DFT results

With ωB97M-V//r2SCAN+rVV10, we obtain for the ligand transfer F* + AlCl(CH3)2 → CH3* + AlFCl(CH3), which hands CH3 to a top Hf atom (originally bonded to 5 F and 3 O; already with 1 CH3 in place of as many F) on HfO2(-111) (monoclinic, fluorinated surface, 18.3 F/nm²) (A = 1.31 nm² per surface cell) (remark: r2SCAN+rVV10 missed its lab check on barriers; a higher saddle may lie on the way; a lower path may exist; a surface atom is also pulled from its site; the barrier may be largely the molecule's release from another site; the product has a lower form; the starting surface has a lower form; the surface is metastable, as it has a lower form) a highest overall barrier between any state and a later state, with the desorption step counted of 2.87 eV.
Calculations on B penetration into CoSi(100) (Co/Si termination) (starting at the energetically preferred surface site and ending at the preferred site in the first 2.15 Å below the surface, 1.3 B atoms/nm²) with RPBE on rescaled rev-vdW-DF2 geometries (remark: not checked against measurements; run without spin, though it may be magnetic) yield an overall electronic energy barrier (w/o ZPVE) of 0.61 eV.
Calculations on inward hopping of H at the Al termination of Al3Ta(110) (θ_H = 10.0 nm⁻² (7 atoms/cell), least-bound adatom, IS: lowest on-surface minimum, FS: lowest subsurface minimum at depth ≤ 2.15 Å, rest of the adlayer still adsorbed) with rev-vdW-DF2 (remark: not checked against measurements) yield an overall electronic energy barrier (w/o ZPVE) of 0.86 eV, a zero-point energy (ZPE) contribution to the activation barrier of 0 eV and a rate prefactor ν at 300 °C of 8.8e+12 s⁻¹.
Calculations on migration of the H atom deeper into Nb at its (110) surface (starting at the energetically preferred surface site and ending at the preferred site in the first 2.15 Å below the surface, 1.6 H atoms/nm²) with r2SCAN+rVV10 on rescaled rev-vdW-DF2 geometries yield an overall electronic energy barrier (w/o ZPVE) of 0.91 eV.
With rev-vdW-DF2//r2SCAN+rVV10, we obtain for the etch step *RhF3 + *F → RhF4(g) (the Rh is an adatom, and takes F from the terrace) on Rh(111) with 4.0 F per nm² on its terrace (0.99 nm² cell) (remark: not checked against measurements; a higher saddle may lie on the way; its electronic state is in doubt; r2SCAN+rVV10's magnetism here may be an artefact; the open-shell product is less sure) a highest overall barrier between any state and a later state, with the desorption step counted of 3.66 eV.
Calculations on nitrogen outdiffusion at the molybdenum (110) surface (absorbed N (up to 2.15 Å deep) to adsorbed, each in its lowest-energy site, 1.8 atoms/nm²) with r2SCAN+rVV10 on rescaled rev-vdW-DF2 geometries yield an overall electronic energy barrier (w/o ZPVE) of 0.37 eV.
Calculations on outward H diffusion at Si-terminated C54 TiSi2(111) (axes a < b < c, 1.5 H atoms/nm², from its most stable site up to 2.15 Å deep to that on the surface) with rev-vdW-DF2 (remark: not checked against measurements; the clean surface is partly reconstructed) yield an overall electronic energy barrier (w/o ZPVE) of 0.01 eV, a zero-point energy (ZPE) contribution to the activation barrier of -0.02 eV and a rate prefactor ν at 300 °C of 8.8e+12 s⁻¹.
With rev-vdW-DF2//r2SCAN+rVV10, we obtain for the etch step (*Si)SiH2(OH) + H(g) → *Si• + SiH3(OH)(g) (H• breaking the last Si-Si back bond) on hydrogen-terminated silicon (111) with one Si-H bond per top-layer atom (1.15 nm² slab model) (remark: r2SCAN+rVV10 missed its lab check on barriers; a state may be no true minimum; no saddle was found; semilocal DFT tends to lower or remove radicals' barriers) a maximum energy increase from any state to any later state along the reaction path, counting desorption of 0.26 eV.
With RPBE//r2SCAN+rVV10, we obtain for the etch step *WF4 + *F → WF5(g) (the W is an adatom, and takes F from the terrace) on W(110) at a terrace loading of 3.5 F/nm² (A = 1.13 nm² per surface cell) (remark: not checked against measurements; the open-shell product is less sure; the reference surface isn't in its lowest form; the surface rearranged as it relaxed) a highest overall barrier between any state and a later state, with the desorption step counted of 3.05 eV.
With r2SCAN+rVV10, we obtain for the etch step (*O)2Si(OH)2 + HF(g) + H2O(g) → (*O)SiF(OH)2 + *OH + H2O(g) (HF breaking the Si-O back bond, with H2O as the proton's relay) on α-quartz SiO2(0001) with 9.7 geminal silanols per nm² (1.44 nm² cell) (remark: this method missed its lab check on barriers; a better way to the gas may need less) a highest overall barrier between any state and a later state, with the desorption step counted of 1.51 eV.
With HSE06-D3(BJ)//r2SCAN+rVV10, we obtain for the reaction OH* + CF3COOH → O2CCF3* + H2O (surface group's replacement) on hydroxylated (111) surface of bixbyite-type In2O3, bearing 3.4 bridging OH groups per square nanometre (lateral cell area of 1.78 nm²) (remark: not checked against measurements; no saddle was found; the product isn't quite the equation's) an energetic span δE, max(Ej − Ei) with state j after state i, desorption included of 0.90 eV.
With BEEF-vdW on rescaled rev-vdW-DF2 geometries, we obtain for inward diffusion of B at the Si-terminated tetragonal MoSi2(112) surface (1.2 B atoms/nm², from its most stable site on the surface to that up to 2.15 Å deep) (remark: not checked against measurements) an overall electronic energy barrier (w/o ZPVE) of 0.25 eV.
Calculations on migration of the B atom deeper into Cu at its (111) surface (B areal density 2.0 nm⁻², from the energetically preferred site in the top 2.15 Å to that 2.15–4.3 Å below the surface) with RPBE on rescaled rev-vdW-DF2 geometries (remark: not checked against measurements) yield an overall electronic energy barrier (w/o ZPVE) of 1.17 eV.
With rev-vdW-DF2//r2SCAN+rVV10, we obtain for the etch step *Al + *OH + HF(g) + NH3(g) → *Al-F + H2O(g) + NH3(g) (HF turning OH into H2O, with NH3 as the proton's relay) on surface-hydroxylated α-Al2O3(0001) with 15.3 OH_br per nm² (A = 1.37 nm² per surface cell) (remark: not checked against measurements; a better way to the gas may need less; a lower path may exist; a surface atom is also pulled from its site) a highest overall barrier between any state and a later state, with the desorption step counted of 2.64 eV.
With ωB97M-V//r2SCAN+rVV10, we obtain for the ligand transfer F* + GaCl3 → Cl* + GaFCl2, which hands Cl to a top Zn atom (originally bonded to 4 F and 1 O) on fluorinated wurtzite ZnO(10-10), with 11.9 F per nm² (1.34 nm² cell) (remark: r2SCAN+rVV10 missed its lab check on barriers; a higher saddle may lie on the way; a lower path may exist; a surface atom is also pulled from its site; other bonds change too; the barrier may be largely the molecule's release from another site; the product has a lower form; the surface is metastable, as it has a lower form) a highest overall barrier between any state and a later state, with the desorption step counted of 2.51 eV.
Calculations on migration of the C atom deeper into Ru at its (0001) surface (C areal density 1.7 nm⁻², from the energetically preferred site in the top 2.15 Å to that 2.15–4.3 Å below the surface) with BEEF-vdW on rescaled rev-vdW-DF2 geometries yield an overall electronic energy barrier (w/o ZPVE) of 2.34 eV.